Simulation summary

Compound, Case, Theory, "d_min(Co–S), q = +2 [Å]", "d_min(Co–S), q = +1 [Å]", "d_min(Co–S), q = -3 [Å]", "d_min(Co–S), q = -5 [Å]"
stibnite antimony(III) sulfide, Co_{i} center, r2SCAN+rVV10, 2.27, 2.23, 2.17, 2.16